Simulation summary

gaseous GeCl(OH)2⁻, singlet, anion of: chlorodihydroxogermanium; ωB97X-D3(BJ); ZPE 0.751 eV; lowest harmonic wavenumber ν̃_min 124 1/cm; largest harmonic wavenumber 3876 1/cm
gaseous Ru(O2CH)⁺, triplet, cation of: (formato)ruthenium; ωB97X-D3(BJ); ZPE 0.653 eV; lowest harmonic wavenumber ν̃_min 349 1/cm; largest harmonic wavenumber 3186 1/cm